DFT results

Compound & Symmetry & Theory & Remark & avg. distance from Mn to its 12 NNs [Å] \\
\hline
Mn$_{6}$PdFe$_{2}$ & C2/m & PBEsol & not the ground state; doubtful & 2.486 \\